Relaxed structures from a DFT study of interstitial O near the interface of SiO2 on 4H-SiC(11-20)

They can include metastable forms and reference structures, such as a clean host or a free molecule. Learned potentials proposed many of the starting structures, and made any amorphous part.

A periodic cell (C80H4O58Si106, charge -1, net moment 1 μB), relaxed in r2SCAN:
248
Lattice="10.6618 0 0 0 10.0772 0 0.455 0.5969 26.1351" pbc="T T T"
C 8.095 2.104 0.508
Si 2.797 0.147 0.618
C 2.816 2.07 0.58
C 6.41 9.51 0.604
Si 8.111 0.201 0.703
Si 4.564 5.18 0.715
C 4.545 7.069 0.651
C 10.043 7.212 0.717
Si 6.336 7.614 0.653
C 1.078 9.505 0.74
Si 1.012 2.627 0.767
Si 6.322 2.715 0.762
C 0.927 4.523 0.768
C 6.33 4.587 0.803
Si 9.914 5.343 0.772
Si 1.167 7.66 0.878
Si 9.013 2.719 2.13
Si 5.439 0.141 2.156
Si 0.118 0.161 2.212
C 5.454 2.029 2.248
Si 3.69 2.661 2.185
C 3.678 4.544 2.231
C 7.263 7.099 2.205
Si 3.71 7.704 2.247
Si 9.041 7.76 2.216
C 3.665 9.609 2.188
C 9.006 9.647 2.213
C 0.113 2.046 2.253
C 9.021 4.61 2.251
Si 1.905 5.155 2.284
Si 7.243 5.215 2.3
C 1.974 7.025 2.357
C 2.789 2.052 3.737
C 8.125 2.07 3.702
C 1.017 9.598 3.744
C 6.348 9.606 3.711
Si 2.79 0.159 3.75
Si 8.118 0.18 3.751
Si 1.007 2.674 3.793
Si 6.346 2.673 3.777
C 1.014 4.553 3.809
C 6.344 4.563 3.8
Si 4.572 5.192 3.779
Si 9.905 5.202 3.795
C 4.603 7.091 3.763
C 9.909 7.104 3.75
Si 1.031 7.704 3.826
Si 6.367 7.722 3.756
Si 0.104 0.17 5.278
Si 5.46 0.16 5.281
C 0.119 2.055 5.316
C 5.464 2.055 5.31
Si 3.686 2.679 5.295
Si 9.006 2.683 5.278
C 9.009 4.549 5.301
C 3.69 4.567 5.313
Si 1.912 5.198 5.34
Si 7.242 5.2 5.327
C 1.92 7.086 5.34
C 7.241 7.096 5.286
Si 3.692 7.711 5.312
Si 9.013 7.705 5.29
C 3.689 9.604 5.283
C 8.996 9.612 5.297
C 1.077 9.681 6.746
Si 2.837 0.171 6.85
Si 8.098 0.195 6.845
C 2.811 2.061 6.841
C 8.123 2.081 6.824
Si 9.899 5.175 6.837
C 9.87 7.017 6.759
C 4.604 7.097 6.832
Si 6.374 7.725 6.842
C 6.335 9.615 6.821
Si 1.018 2.671 6.872
Si 6.354 2.692 6.855
C 1.029 4.554 6.867
C 6.361 4.578 6.862
Si 4.588 5.204 6.855
Si 1.006 7.688 6.916
Si 9.097 7.787 8.35
O 0.21 8.48 8.29
C 5.479 2.058 8.399
C 10.792 2.071 8.417
Si 3.707 2.683 8.385
Si 9.018 2.69 8.39
C 3.722 4.55 8.392
C 9.026 4.574 8.39
Si 1.951 5.174 8.408
Si 7.261 5.231 8.395
C 2.026 7.014 8.398
C 7.272 7.12 8.377
Si 3.725 7.704 8.38
C 3.687 9.608 8.398
C 8.897 9.713 8.396
Si 5.466 10.242 8.39
Si 10.76 10.223 8.46
C 2.812 2.083 9.916
C 8.123 2.094 9.948
Si 6.354 2.705 9.948
C 6.372 4.591 9.94
Si 4.598 5.215 9.93
Si 9.928 5.214 9.92
C 4.617 7.106 9.915
Si 6.388 7.738 9.914
Si 1.04 7.792 9.862
C 6.333 9.629 9.947
Si 8.094 10.282 9.941
Si 1.023 2.694 9.961
C 1.041 4.577 9.951
C 9.912 7.089 9.957
Si 2.809 10.274 9.959
C 1.064 9.725 10.06
Si 3.679 2.703 11.447
Si 3.706 7.727 11.432
C 5.454 2.084 11.498
C 10.775 2.115 11.544
Si 9.008 2.716 11.48
C 3.705 4.583 11.472
C 9.042 4.597 11.469
Si 1.936 5.242 11.478
Si 7.269 5.228 11.469
C 1.933 7.131 11.458
C 7.29 7.124 11.456
Si 9.06 7.758 11.469
C 3.696 9.618 11.489
C 9.015 9.648 11.473
Si 5.447 10.265 11.48
Si 10.799 10.3 11.534
C 2.742 2.055 12.929
C 4.657 7.056 12.914
C 8.091 2.066 13.017
C 6.387 4.59 13.032
Si 4.606 5.181 13.011
Si 9.96 5.256 12.977
C 9.963 7.137 13.022
Si 1.085 7.765 13.01
Si 6.392 7.758 12.961
C 6.318 9.649 13.013
Si 2.771 10.25 13.012
Si 8.097 10.245 13.007
Si 6.339 2.707 13.052
Si 1.026 2.753 13.081
C 1.091 4.648 13.063
C 1.006 9.642 13.068
Si 3.863 7.699 14.409
Si 3.573 2.613 14.45
Si 8.982 2.752 14.457
C 9.046 4.632 14.493
Si 7.294 5.32 14.506
C 2.081 7.228 14.547
C 7.271 7.18 14.514
Si 9.031 7.724 14.542
C 3.731 9.541 14.504
C 8.996 9.58 14.498
C 5.362 2.058 14.583
C 10.727 2.058 14.614
C 3.731 4.518 14.602
Si 1.997 5.35 14.608
Si 5.458 10.239 14.599
Si 10.708 10.236 14.556
H 8.494 9.95 15.398
H 2.877 2.105 15.648
O 0.968 5.076 15.843
O 4.763 7.278 15.752
O 3.062 9.497 15.83
O 5.476 2.715 15.899
O 6.442 5.028 15.875
Si 10.022 5.335 15.927
O 9.706 6.945 15.876
O 0.562 9.486 15.92
O 6.205 9.482 15.863
O 8.449 2.368 15.983
O 0.341 2.454 16.028
Si 4.993 4.307 15.995
Si 6.3 7.832 15.978
Si 1.787 8.423 15.972
Si 9.681 2.832 16.96
O 9.606 4.452 17.241
O 4.361 4.635 17.439
O 6.938 7.49 17.441
O 1.672 7.605 17.357
O 9.664 2.084 18.36
Si 7.167 8.127 18.92
Si 4.557 4.268 18.987
Si 1.74 7.782 18.951
O 8.612 8.878 18.977
O 3.321 8.01 19.234
O 5.862 9.067 19.161
O 4.015 2.791 19.269
O 6.123 4.307 19.365
O 0.643 8.91 19.364
O 3.686 10.413 19.623
O 1.403 6.46 19.837
Si 9.311 2.109 19.929
O 3.747 5.288 19.919
Si 4.408 9.017 19.861
Si 9.843 9.204 20.002
O 7.198 7.083 20.149
Si 3.299 1.74 20.233
O 1.71 2.009 20.238
O 7.758 2.431 20.187
O 9.703 0.657 20.472
Si 6.872 3.686 20.66
O 10.162 3.204 20.753
Si 2.465 5.695 20.804
Si 0.99 2.976 21.316
O 7.744 4.859 21.329
O 1.737 4.402 21.423
O 9.724 8.387 21.381
O 4.603 8.647 21.422
Si 7.176 6.343 21.587
O 3.718 1.782 21.791
O 5.799 3.252 21.763
O 3.018 6.613 22.024
O 5.656 6.347 22.157
Si 4.413 7.363 22.388
Si 4.995 2.201 22.668
O 8.11 6.991 22.734
O 1.018 2.281 22.787
Si 8.987 8.344 22.812
O 5.9 0.916 22.971
O 7.987 9.571 23.113
Si 7.19 0.653 23.913
O 8.074 2.018 23.913
O 4.418 7.883 23.91
O 4.524 2.882 24.039
O 10.038 3.756 24.036
O 10.135 8.274 23.953
Si 0.855 3.119 24.163
O 2.221 4.008 24.334
O 7.588 4.551 24.422
Si 8.639 3.292 24.741
Si 3.632 3.654 25.126
Si 3.96 8.341 25.381
Si 10.3 8.971 25.397
O 6.471 10.459 25.366
O 4.313 5.085 25.523
Si 7.761 5.782 25.497
O 7.44 7.406 25.451
O 0.963 9.949 25.511
O 3.869 9.981 25.475
O 9.141 10.103 25.511
O 0.754 2.441 25.632
H 6.009 2.873 25.731
O 9.372 5.638 25.665
O 2.468 7.736 25.689
H 1.911 5.517 26.035

A periodic cell (C80H4O58Si106, net moment 2 μB), relaxed in r2SCAN:
248
Lattice="10.6618 0 0 0 10.0772 0 0.455 0.5969 26.1351" pbc="T T T"
C 8.096 2.106 0.505
Si 2.799 0.152 0.609
C 2.818 2.073 0.577
C 4.545 7.072 0.648
Si 6.336 7.617 0.645
C 6.412 9.513 0.598
Si 8.113 0.205 0.694
Si 4.565 5.183 0.706
C 10.044 7.215 0.716
C 1.08 9.508 0.735
Si 1.014 2.63 0.757
Si 6.323 2.718 0.753
C 0.927 4.526 0.764
C 6.33 4.59 0.798
Si 9.914 5.346 0.763
Si 1.168 7.663 0.869
Si 5.441 0.145 2.146
Si 9.014 2.722 2.119
Si 0.119 0.166 2.2
C 0.114 2.05 2.249
C 5.455 2.033 2.244
Si 3.692 2.664 2.175
C 3.678 4.547 2.227
C 9.021 4.612 2.247
C 7.263 7.102 2.202
Si 3.711 7.707 2.237
Si 9.041 7.763 2.207
C 3.667 9.612 2.184
C 9.009 9.65 2.209
Si 1.905 5.158 2.274
Si 7.243 5.217 2.29
C 1.975 7.028 2.353
Si 2.797 0.164 3.74
Si 8.119 0.184 3.738
C 2.791 2.056 3.735
C 8.126 2.073 3.7
Si 6.368 7.724 3.745
C 1.022 9.602 3.739
C 6.351 9.608 3.707
Si 1.009 2.678 3.782
Si 6.347 2.676 3.768
C 1.012 4.557 3.805
C 6.342 4.566 3.796
Si 4.572 5.195 3.769
Si 9.902 5.202 3.787
C 4.603 7.094 3.76
C 9.908 7.105 3.75
Si 1.03 7.709 3.809
Si 0.106 0.18 5.26
Si 5.47 0.164 5.272
C 0.119 2.061 5.311
C 5.466 2.057 5.308
Si 3.688 2.684 5.286
Si 9.004 2.684 5.27
C 3.688 4.572 5.31
C 9.004 4.551 5.299
Si 1.91 5.198 5.33
Si 7.235 5.201 5.32
C 1.922 7.09 5.333
C 7.236 7.098 5.287
Si 3.696 7.717 5.299
Si 9.007 7.707 5.279
C 3.698 9.608 5.281
C 9.002 9.612 5.288
C 1.086 9.696 6.733
Si 2.851 0.181 6.839
Si 8.117 0.187 6.828
C 2.81 2.068 6.838
C 8.128 2.074 6.828
Si 4.58 5.209 6.85
Si 9.891 5.171 6.83
C 9.862 7.018 6.761
C 4.593 7.102 6.834
Si 6.37 7.726 6.838
C 6.347 9.617 6.827
Si 1.017 2.673 6.862
Si 6.351 2.691 6.852
C 1.021 4.558 6.863
C 6.356 4.577 6.861
Si 0.993 7.704 6.864
O 0.24 8.48 8.274
C 5.473 2.07 8.399
C 10.796 2.074 8.417
Si 3.694 2.69 8.384
Si 9.017 2.691 8.39
C 3.707 4.573 8.392
C 9.022 4.575 8.392
Si 1.913 5.174 8.408
Si 7.25 5.222 8.395
C 2 7.04 8.408
C 7.26 7.114 8.378
Si 3.727 7.731 8.377
Si 9.074 7.74 8.357
C 3.692 9.622 8.398
C 8.939 9.68 8.394
Si 5.474 10.252 8.389
Si 0.146 10.241 8.455
C 2.809 2.085 9.918
C 8.127 2.085 9.945
C 6.366 4.589 9.941
Si 4.588 5.218 9.936
Si 9.918 5.208 9.931
C 4.603 7.109 9.913
Si 6.384 7.738 9.918
Si 1.032 7.792 9.921
C 6.347 9.629 9.94
Si 1.02 2.695 9.971
Si 6.35 2.702 9.951
C 1.033 4.58 9.956
C 9.909 7.087 9.962
Si 2.818 10.278 9.965
Si 8.116 10.272 9.957
C 1.066 9.721 10.066
Si 3.709 7.73 11.447
C 5.455 2.083 11.5
C 10.775 2.116 11.549
Si 3.678 2.704 11.454
Si 9.006 2.714 11.488
C 3.702 4.584 11.476
C 9.035 4.595 11.474
Si 1.934 5.238 11.49
Si 7.261 5.225 11.477
C 1.933 7.129 11.473
C 7.283 7.122 11.458
Si 9.055 7.752 11.483
C 3.701 9.62 11.49
C 9.021 9.643 11.483
Si 5.456 10.267 11.487
Si 10.801 10.303 11.547
C 2.743 2.055 12.933
C 4.656 7.055 12.92
C 8.091 2.065 13.02
C 6.384 4.589 13.035
Si 4.603 5.18 13.021
Si 9.956 5.253 12.988
C 9.96 7.135 13.027
Si 1.082 7.766 13.031
Si 6.39 7.757 12.972
C 6.32 9.648 13.017
Si 8.097 10.245 13.02
Si 2.775 10.251 13.021
Si 6.338 2.707 13.059
Si 1.026 2.753 13.092
C 1.089 4.647 13.069
C 1.008 9.642 13.073
Si 3.863 7.698 14.42
Si 3.573 2.613 14.46
Si 8.981 2.751 14.466
C 9.044 4.63 14.498
Si 7.293 5.318 14.514
C 7.27 7.178 14.519
C 3.731 9.54 14.51
C 8.998 9.578 14.505
C 5.362 2.056 14.59
C 10.728 2.058 14.621
C 3.73 4.517 14.608
Si 1.997 5.349 14.62
C 2.08 7.227 14.555
Si 9.029 7.722 14.554
Si 5.459 10.238 14.61
Si 10.709 10.236 14.568
H 8.497 9.949 15.408
H 2.872 2.1 15.652
O 0.965 5.071 15.848
O 4.764 7.274 15.755
O 3.064 9.495 15.834
O 5.473 2.712 15.902
O 6.441 5.023 15.878
Si 10.02 5.331 15.939
O 9.706 6.941 15.88
O 0.565 9.485 15.925
O 6.208 9.478 15.865
O 8.447 2.362 15.986
O 0.337 2.454 16.03
Si 4.991 4.306 16.008
Si 6.301 7.829 15.991
Si 1.789 8.421 15.988
Si 9.676 2.825 16.971
O 9.6 4.445 17.245
O 4.356 4.636 17.444
O 6.945 7.481 17.443
O 1.671 7.597 17.363
O 9.661 2.073 18.364
Si 7.171 8.12 18.927
Si 4.555 4.27 18.997
Si 1.739 7.779 18.962
O 8.615 8.872 18.974
O 3.32 8.013 19.232
O 5.864 9.056 19.156
O 4 2.798 19.272
O 6.123 4.302 19.361
O 0.643 8.909 19.364
O 3.701 10.416 19.615
O 1.403 6.457 19.844
Si 9.308 2.101 19.936
O 3.753 5.299 19.924
Si 4.412 9.015 19.86
Si 9.843 9.199 20.003
Si 3.295 1.735 20.232
O 1.705 1.994 20.237
O 7.755 2.424 20.188
O 7.204 7.076 20.154
O 9.699 0.649 20.479
Si 6.871 3.681 20.659
O 10.161 3.199 20.754
Si 2.466 5.692 20.81
Si 0.99 2.968 21.312
O 7.743 4.85 21.332
O 1.743 4.391 21.42
O 9.723 8.377 21.38
O 4.603 8.643 21.42
Si 7.178 6.335 21.591
O 3.711 1.774 21.791
O 5.791 3.249 21.758
O 3.017 6.609 22.032
O 5.657 6.342 22.16
Si 4.415 7.358 22.384
Si 4.991 2.196 22.662
O 8.111 6.982 22.742
O 1.016 2.276 22.787
Si 8.986 8.336 22.809
O 5.898 0.913 22.967
O 7.989 9.565 23.116
Si 7.189 0.65 23.904
O 8.074 2.014 23.911
O 4.425 7.883 23.908
O 4.525 2.878 24.038
O 10.039 3.759 24.035
O 10.136 8.269 23.951
Si 0.855 3.117 24.157
O 2.219 4.009 24.335
O 7.586 4.549 24.419
Si 8.639 3.292 24.729
Si 3.633 3.656 25.116
O 7.441 7.409 25.449
Si 3.962 8.344 25.372
Si 10.302 8.972 25.388
O 6.472 10.461 25.363
O 4.313 5.086 25.52
Si 7.761 5.785 25.486
O 0.968 9.948 25.508
O 3.871 9.983 25.472
O 9.147 10.106 25.509
O 0.753 2.441 25.63
H 6.008 2.871 25.727
O 9.372 5.642 25.661
O 2.472 7.736 25.687
H 1.911 5.519 26.03

A periodic cell (C80H4O58Si106, charge -1, net moment 1 μB), relaxed in r2SCAN:
248
Lattice="10.6618 0 0 0 10.0772 0 0.455 0.5969 26.1351" pbc="T T T"
C 8.095 2.112 0.509
Si 2.798 0.154 0.617
C 2.816 2.077 0.576
C 6.412 9.518 0.608
Si 8.113 0.209 0.707
Si 4.565 5.186 0.718
C 4.547 7.076 0.657
C 10.043 7.22 0.732
Si 6.338 7.622 0.66
C 1.079 9.511 0.742
Si 1.011 2.634 0.758
Si 6.321 2.722 0.764
C 0.925 4.531 0.755
C 6.33 4.594 0.806
Si 9.912 5.349 0.776
Si 1.169 7.666 0.885
Si 9.013 2.728 2.13
Si 5.439 0.149 2.159
Si 0.12 0.168 2.212
C 5.452 2.037 2.248
C 0.111 2.052 2.24
Si 3.687 2.668 2.183
C 3.677 4.55 2.23
C 7.263 7.106 2.215
Si 9.041 7.768 2.232
C 3.667 9.615 2.187
C 9.007 9.656 2.217
C 9.018 4.619 2.254
Si 1.903 5.157 2.273
Si 7.24 5.221 2.304
Si 3.712 7.71 2.253
C 1.977 7.028 2.364
Si 2.793 0.165 3.747
C 2.787 2.058 3.732
C 8.12 2.086 3.704
C 1.023 9.599 3.742
C 6.348 9.614 3.716
Si 8.117 0.193 3.752
Si 1.001 2.68 3.779
Si 6.342 2.683 3.779
C 1.012 4.56 3.788
C 6.336 4.573 3.803
Si 4.565 5.198 3.783
Si 9.905 5.208 3.801
C 4.604 7.097 3.774
C 9.909 7.112 3.775
Si 1.033 7.712 3.826
Si 6.371 7.73 3.766
Si 0.11 0.175 5.269
Si 5.46 0.167 5.286
C 0.098 2.029 5.269
C 5.462 2.061 5.311
Si 3.681 2.684 5.293
Si 9.009 2.696 5.277
C 3.68 4.578 5.319
C 9 4.581 5.313
Si 1.885 5.182 5.342
Si 7.234 5.205 5.33
C 7.247 7.102 5.306
Si 3.688 7.717 5.316
Si 9.021 7.73 5.317
C 3.687 9.603 5.286
C 8.999 9.618 5.285
C 1.911 7.1 5.358
C 0.954 4.404 6.749
Si 2.8 0.175 6.827
Si 8.133 0.175 6.837
C 2.805 2.044 6.816
C 8.13 2.071 6.831
Si 0.998 2.595 6.827
Si 9.928 5.193 6.841
C 9.926 7.113 6.846
Si 6.362 7.728 6.847
C 6.356 9.618 6.831
C 0.995 9.688 6.804
Si 6.353 2.697 6.854
C 6.355 4.583 6.862
Si 4.574 5.209 6.871
C 4.58 7.109 6.856
Si 1.026 7.811 6.866
O 1.597 6.26 7.956
Si 5.488 0.202 8.382
C 10.774 2.05 8.407
C 5.481 2.074 8.396
Si 3.672 2.671 8.378
Si 9.021 2.697 8.385
C 3.741 4.543 8.399
C 9.034 4.589 8.393
Si 1.885 4.702 8.358
Si 7.253 5.212 8.397
C 7.26 7.108 8.385
Si 9.04 7.727 8.384
Si 3.768 7.82 8.4
C 9.015 9.614 8.382
C 3.719 9.681 8.387
Si 10.785 10.26 8.39
C 1.957 7.533 8.462
C 2.807 2.057 9.933
C 8.13 2.075 9.932
Si 1.025 2.67 9.949
Si 6.355 2.702 9.941
C 6.37 4.587 9.944
Si 4.59 5.212 9.919
Si 9.944 5.217 9.928
C 4.613 7.11 9.916
C 9.947 7.118 9.927
Si 6.385 7.734 9.924
C 6.359 9.626 9.928
Si 2.806 10.267 9.938
Si 8.136 10.256 9.924
C 1.017 4.535 10.001
Si 1.023 7.84 10.011
C 1.007 9.7 9.975
Si 3.677 2.693 11.446
Si 3.715 7.72 11.441
C 5.454 2.078 11.492
C 10.771 2.093 11.547
Si 9.011 2.708 11.471
C 3.704 4.578 11.472
C 9.041 4.594 11.465
Si 1.929 5.218 11.479
Si 7.267 5.213 11.471
C 1.936 7.118 11.487
C 7.295 7.113 11.456
Si 9.064 7.743 11.467
C 3.69 9.607 11.473
C 9.014 9.631 11.469
Si 5.453 10.262 11.463
Si 10.78 10.297 11.51
C 2.743 2.047 12.932
C 4.66 7.046 12.918
C 8.089 2.059 13.008
Si 6.338 2.699 13.046
C 6.385 4.582 13.033
Si 4.604 5.17 13.012
Si 9.963 5.24 12.975
C 9.964 7.124 13.02
Si 6.394 7.749 12.962
Si 1.083 7.752 13.035
C 1.008 9.629 13.035
C 6.314 9.64 13.002
Si 2.774 10.244 13.003
Si 8.092 10.239 12.998
Si 1.025 2.741 13.079
C 1.094 4.635 13.073
Si 3.865 7.689 14.413
Si 3.572 2.606 14.454
Si 8.98 2.742 14.451
C 9.045 4.622 14.492
Si 7.294 5.31 14.507
C 7.271 7.171 14.514
Si 9.03 7.713 14.539
C 3.73 9.531 14.498
C 8.996 9.569 14.484
Si 10.706 10.23 14.532
C 10.725 2.048 14.607
C 5.361 2.05 14.579
C 3.733 4.51 14.606
Si 1.997 5.333 14.616
C 2.084 7.216 14.558
Si 5.457 10.232 14.592
H 8.502 9.946 15.386
H 2.883 2.096 15.655
O 4.765 7.273 15.755
O 3.066 9.492 15.827
O 5.484 2.707 15.895
O 6.444 5.022 15.878
O 0.968 5.068 15.853
Si 10.021 5.323 15.928
O 9.706 6.934 15.872
O 0.565 9.477 15.892
O 6.207 9.476 15.854
O 0.338 2.439 16.023
O 8.447 2.354 15.976
Si 4.997 4.297 15.996
Si 6.303 7.828 15.979
Si 1.791 8.419 15.974
Si 9.677 2.817 16.955
O 9.602 4.436 17.238
O 4.363 4.626 17.437
O 6.945 7.492 17.441
O 1.665 7.615 17.363
O 9.658 2.068 18.354
Si 7.171 8.126 18.923
Si 4.559 4.276 18.99
Si 1.738 7.792 18.958
O 8.615 8.878 18.983
O 3.318 8.023 19.234
O 5.865 9.062 19.162
O 4.011 2.804 19.284
O 6.126 4.315 19.365
O 0.643 8.921 19.372
O 3.703 10.423 19.622
O 1.402 6.469 19.842
Si 9.31 2.11 19.925
O 3.752 5.309 19.91
Si 4.412 9.021 19.864
Si 9.842 9.209 20.011
Si 3.301 1.743 20.241
O 1.711 2 20.238
O 7.759 2.437 20.183
O 7.203 7.081 20.151
O 9.698 0.662 20.48
O 10.167 3.211 20.735
Si 6.872 3.69 20.66
Si 2.469 5.701 20.802
Si 0.991 2.978 21.307
O 7.743 4.859 21.335
O 1.748 4.399 21.409
O 9.727 8.392 21.39
O 4.602 8.65 21.424
Si 7.178 6.345 21.592
O 3.715 1.779 21.799
O 5.793 3.252 21.756
O 3.019 6.614 22.026
O 5.657 6.351 22.16
Si 4.414 7.366 22.392
Si 4.996 2.204 22.67
O 8.11 6.995 22.738
O 1.011 2.29 22.78
Si 8.988 8.348 22.821
O 5.904 0.921 22.974
O 7.989 9.576 23.119
Si 7.193 0.66 23.918
O 8.077 2.025 23.914
O 4.417 7.886 23.914
O 4.53 2.893 24.039
O 10.038 3.767 24.035
O 10.133 8.274 23.964
Si 0.856 3.128 24.157
O 2.224 4.013 24.325
O 7.589 4.559 24.424
Si 8.641 3.3 24.743
Si 3.633 3.663 25.124
Si 3.961 8.347 25.386
Si 10.299 8.975 25.406
O 6.473 10.467 25.371
O 4.314 5.093 25.523
Si 7.761 5.79 25.501
O 7.441 7.415 25.458
O 0.965 9.95 25.513
O 3.87 9.986 25.474
O 9.143 10.111 25.515
O 0.757 2.443 25.621
H 6.009 2.883 25.732
O 9.372 5.649 25.667
O 2.47 7.74 25.697
H 1.899 5.525 26.017

A periodic cell (C80H4O58Si106, charge +1, net moment 1 μB), relaxed in r2SCAN:
248
Lattice="10.6618 0 0 0 10.0772 0 0.455 0.5969 26.1351" pbc="T T T"
C 8.13 2.101 0.507
Si 2.842 0.14 0.573
C 2.852 2.063 0.567
C 4.585 7.06 0.639
Si 6.375 7.609 0.641
C 6.456 9.505 0.584
Si 8.154 0.2 0.686
Si 1.047 2.621 0.75
Si 4.598 5.173 0.701
C 10.079 7.209 0.719
C 1.115 9.496 0.672
Si 6.358 2.711 0.752
C 0.957 4.514 0.761
C 6.363 4.582 0.801
Si 9.946 5.338 0.769
Si 1.206 7.649 0.85
Si 5.492 0.137 2.129
Si 0.16 0.155 2.127
Si 9.048 2.717 2.121
C 3.72 9.599 2.144
C 0.146 2.038 2.24
C 5.491 2.025 2.245
Si 3.724 2.652 2.165
C 3.709 4.534 2.225
C 7.3 7.096 2.205
Si 3.752 7.694 2.22
Si 9.075 7.76 2.213
C 9.051 9.648 2.203
C 9.051 4.609 2.259
Si 1.935 5.141 2.269
Si 7.273 5.212 2.293
C 2.014 7.009 2.336
C 1.076 9.577 3.62
Si 2.85 0.15 3.685
Si 8.171 0.189 3.736
C 2.819 2.042 3.723
C 8.16 2.081 3.715
C 4.644 7.078 3.75
Si 6.41 7.722 3.745
C 6.416 9.606 3.691
Si 1.033 2.66 3.781
Si 6.377 2.676 3.77
C 1.032 4.538 3.804
C 6.372 4.564 3.806
Si 4.598 5.183 3.765
Si 9.928 5.201 3.799
C 9.936 7.106 3.777
Si 1.065 7.691 3.777
Si 0.18 0.129 5.125
Si 5.536 0.163 5.24
C 3.803 9.589 5.199
C 0.147 2.02 5.314
C 5.487 2.056 5.308
Si 3.699 2.673 5.279
Si 9.039 2.684 5.293
C 3.703 4.558 5.311
C 9.031 4.576 5.336
Si 1.922 5.16 5.33
Si 7.252 5.207 5.332
C 1.954 7.051 5.305
C 7.266 7.105 5.312
Si 3.733 7.703 5.273
Si 9.04 7.733 5.313
C 9.05 9.624 5.303
C 1.24 9.475 6.473
Si 2.932 10.213 6.71
C 2.805 2.034 6.819
C 4.582 7.109 6.844
Si 1.057 7.662 6.816
Si 6.36 7.744 6.84
C 6.371 9.633 6.834
Si 8.154 0.199 6.857
C 8.136 2.091 6.863
Si 0.987 2.597 6.918
Si 6.35 2.697 6.854
C 1.014 4.542 6.889
C 6.348 4.588 6.873
Si 4.572 5.211 6.851
Si 9.907 5.212 6.873
C 9.915 7.122 6.871
O 0.759 0.316 7.422
C 5.441 2.082 8.405
Si 3.655 2.693 8.368
Si 8.945 2.776 8.439
C 3.67 4.588 8.398
C 8.979 4.643 8.42
Si 1.893 5.219 8.416
Si 7.214 5.252 8.404
C 1.895 7.13 8.415
C 7.228 7.14 8.398
Si 3.676 7.742 8.373
Si 9.013 7.755 8.412
C 3.654 9.629 8.366
Si 5.442 10.264 8.377
C 8.94 9.647 8.466
C 10.681 2.222 8.58
Si 10.573 0.363 8.763
C 2.742 2.1 9.919
Si 4.55 5.233 9.936
C 4.558 7.125 9.918
Si 6.332 7.754 9.929
Si 2.741 10.285 9.916
C 8.061 2.102 9.979
Si 6.299 2.724 9.954
Si 0.976 2.784 10.035
C 1.01 4.649 9.995
C 6.326 4.61 9.955
Si 9.888 5.255 9.951
C 9.892 7.143 9.958
Si 0.996 7.765 9.958
C 6.284 9.642 9.955
Si 8.036 10.28 9.983
C 0.961 9.659 10.061
Si 3.624 2.72 11.447
Si 3.671 7.754 11.446
C 5.396 2.099 11.51
Si 8.96 2.733 11.505
C 3.663 4.601 11.488
C 9.003 4.617 11.492
Si 7.226 5.244 11.48
Si 1.903 5.269 11.517
C 7.248 7.139 11.468
C 1.899 7.155 11.498
Si 9.019 7.774 11.495
C 3.631 9.643 11.474
C 8.963 9.666 11.514
Si 5.391 10.282 11.484
C 10.734 2.125 11.595
Si 10.747 10.298 11.592
C 2.702 2.075 12.945
C 4.616 7.079 12.929
Si 6.291 2.731 13.033
C 6.342 4.602 13.049
Si 4.566 5.201 13.024
Si 9.92 5.274 13.009
C 9.923 7.156 13.043
Si 6.356 7.768 12.98
C 6.268 9.662 13.021
Si 2.732 10.272 13.018
Si 8.048 10.261 13.046
C 8.035 2.081 13.056
Si 0.977 2.776 13.124
C 1.054 4.67 13.093
Si 1.044 7.786 13.053
C 0.968 9.66 13.104
Si 3.836 7.71 14.438
Si 3.508 2.655 14.461
Si 8.94 2.773 14.499
C 9.009 4.649 14.52
Si 7.263 5.331 14.526
C 7.23 7.189 14.531
C 3.685 9.574 14.525
C 8.952 9.596 14.53
C 5.32 2.059 14.641
C 10.691 2.079 14.65
C 3.696 4.54 14.622
Si 1.956 5.375 14.641
C 2.051 7.256 14.571
Si 8.991 7.738 14.573
Si 5.446 10.231 14.62
Si 10.666 10.256 14.598
H 8.46 9.963 15.44
H 2.845 2.129 15.671
O 4.73 7.289 15.773
O 3.018 9.541 15.822
O 5.471 2.717 15.881
O 6.409 5.014 15.888
O 0.931 5.101 15.87
O 9.671 6.961 15.896
O 6.175 9.483 15.881
O 8.416 2.382 16.017
O 0.305 2.479 16.047
Si 4.946 4.339 16.023
Si 9.983 5.351 15.968
Si 6.275 7.833 16.015
Si 1.752 8.446 16.012
O 0.523 9.501 15.952
Si 9.65 2.842 17.005
O 9.567 4.463 17.269
O 6.931 7.481 17.45
O 1.669 7.608 17.37
O 4.316 4.608 17.459
O 9.663 2.075 18.383
Si 7.169 8.125 18.939
Si 4.545 4.239 19.019
Si 1.746 7.772 18.979
O 8.619 8.864 18.968
O 3.335 7.98 19.226
O 5.861 9.065 19.151
O 4.031 2.748 19.263
O 6.119 4.298 19.349
O 0.65 8.905 19.368
O 3.657 10.381 19.622
O 1.4 6.447 19.847
O 3.726 5.25 19.94
Si 4.409 9 19.864
Si 9.302 2.087 19.959
Si 9.845 9.183 20.008
Si 3.295 1.714 20.239
O 1.713 2.015 20.235
O 7.746 2.412 20.179
O 7.198 7.076 20.154
O 9.695 0.632 20.486
Si 6.87 3.676 20.65
O 10.151 3.179 20.78
Si 2.45 5.679 20.828
Si 0.987 2.961 21.327
O 7.752 4.842 21.312
O 1.712 4.397 21.45
O 9.725 8.348 21.374
O 4.617 8.625 21.418
Si 7.178 6.321 21.587
O 5.786 3.249 21.744
O 3.725 1.752 21.792
O 3.017 6.606 22.032
O 5.653 6.308 22.139
Si 4.425 7.337 22.379
Si 5.008 2.185 22.656
O 8.101 6.973 22.741
O 1.036 2.253 22.792
Si 8.994 8.315 22.809
O 5.929 0.91 22.953
O 8.018 9.559 23.114
Si 7.217 0.648 23.893
O 8.106 2.01 23.908
O 4.465 7.854 23.901
O 10.144 8.232 23.948
O 4.553 2.864 24.035
O 10.072 3.755 24.037
Si 0.884 3.103 24.157
O 2.247 3.997 24.332
O 7.617 4.543 24.42
Si 8.671 3.287 24.727
Si 3.663 3.649 25.11
Si 4 8.326 25.358
Si 10.337 8.953 25.371
O 1.025 9.909 25.446
O 3.912 9.966 25.439
O 6.51 10.455 25.356
O 4.346 5.076 25.516
Si 7.795 5.777 25.488
O 7.484 7.401 25.451
O 9.207 10.109 25.507
O 0.783 2.424 25.628
H 6.04 2.863 25.727
O 9.403 5.627 25.671
O 2.513 7.71 25.677
H 1.938 5.512 26.028
